r2SCAN+rVV10 run on Ru(0001) (clean surface), (tert-butylimido)tris(dimethylamido)tantalum adsorbed on a full inhibitor layer of aniline (bound by aniline → C6H6N* + ½ H2; 1.9 per nm²), simulation cell cross-section 1.57 nm² finished: d_min(H_molecule–Ru_surface) = 2.47 Å, height of the precursor's Ta relative to the undisturbed layer's topmost non-H atom = 3.5 Å, q_Bader of the adsorbed molecule = 0.00 e